Sc<sub>3</sub>Cu<sub>4</sub>Ga<sub>2</sub> (space group #164) was studied in r²SCAN, where its V/N equals 15.3 Å³ per atom.

Within r²SCAN, LaRhIrSnP (space group #129) is found to have an average imaginary part of the interband relative permittivity (800–2500 nm) of 24.

Within r²SCAN, ScHfC (space group #59) is found to have a shear modulus μ of 78.4 GPa, an elastic modulus (E) of 192 GPa, a Poisson's ratio σ of 0.23, a crystallographic density D<sub>x</sub> of 7.71 g cm⁻³, a bulk modulus −V(∂P/∂V) of 113 GPa and an A<sub>U</sub> of 1.2.

cubic Laves phase CaIr<sub>2</sub> was studied in r²SCAN, where its T<sub>C</sub> equals 101 K, its T<sub>MF</sub> equals 120 K, its Curie-Weiss temperature θ<sub>CW</sub> equals 120 K and its magnon bandwidth equals 382 meV.

SbAsTe<sub>3</sub> (space group #12) was studied in r2SCAN+rVV10, where its shear modulus μ equals 17.1 GPa, its elastic modulus (E) equals 41.7 GPa, its Poisson's ratio σ equals 0.22, its crystallographic density D<sub>x</sub> equals 6.12 g cm⁻³, its bulk modulus −V(∂P/∂V) equals 22.9 GPa and its A<sub>U</sub> equals 2.3.

Within r²SCAN, Y8NTe4S3 (space group R-3m) is found to have an interband ε<sub>2</sub> at 0.5 eV of 40, an interband ε<sub>2</sub> at 0.75 eV of 33, an interband ε<sub>2</sub> at 1 eV of 16, an interband ε<sub>2</sub> at 1.25 eV of 16, an interband ε<sub>2</sub> at 1.5 eV of 12 and an interband ε<sub>2</sub> at 2 eV of 9.3.

LiMgPtSb (space group #216) was studied in r²SCAN, where its real part of the dielectric constant at a wavelength of 633 nm equals 12 and its imaginary dielectric function ε<sub>2</sub>(633 nm) equals 15.

K<sub>3</sub>La<sub>2</sub>CeTe<sub>6</sub> (space group #12) was studied in r2SCAN+rVV10, where its magnetic moment at the Ce site equals 1.04 μB.

Cs<sub>2</sub>Zn<sub>3</sub>GeP<sub>4</sub> (space group #21) was studied in r2SCAN+rVV10, where its formation energy equals -0.43 eV atom⁻¹.

Within r²SCAN, Ti<sub>2</sub>TaZn (space group #123) is found to have a ρ × λ (worst axis) of 14.7 ×10⁻¹⁶ Ω m².

MgCoNi (space group Amm2) was studied in r2SCAN + spin-orbit coupling, where its magnetocrystalline anisotropy constant equals 0.93 MJ/m³, its magnetic anisotropy energy (MAE) equals 0.23 meV per magnetic atom, its magnetocrystalline anisotropy field μ₀H_A equals 3.9 T, its magnetic hardness parameter equals 1.78, its theoretical maximum energy product equals 73 kJ/m³ and its spin magnetization μ₀M equals 0.61 T.

Bi2Ta6O19 (space group P63/mcm) was studied in r²SCAN, where its shortest Ta–O bond length equals 1.91 angstrom and its shortest Bi–O bond length equals 2.25 angstrom.

Th<sub>4</sub>Ge<sub>3</sub>N<sub>2</sub> (space group #12) was studied in r²SCAN, where its real part of the dielectric constant at a wavelength of 633 nm equals 7.0 and its imaginary dielectric function ε<sub>2</sub>(633 nm) equals 14.

YNi4Ge2 (space group P42/mnm) was studied in r²SCAN, where its ρ × λ (worst axis) equals 15.6 ×10⁻¹⁶ Ω m².

Within r2SCAN+rVV10, C<sub>10</sub>H<sub>12</sub>F<sub>4</sub>I<sub>2</sub>N<sub>2</sub>O<sub>2</sub> (space group #14) is found to have an energy above hull (E<sub>hull</sub>) of 398 meV per atom, an E<sub>coh</sub> of 4.33 eV atom⁻¹, a crystallographic density D<sub>x</sub> of 2.38 g cm⁻³ and a heat of formation with spin-orbit effects included of -0.362 eV atom⁻¹.

Y<sub>7</sub>Ru<sub>2</sub>Te<sub>2</sub> (space group #44) was studied in r²SCAN, where its B<sub>0</sub> equals 65 GPa.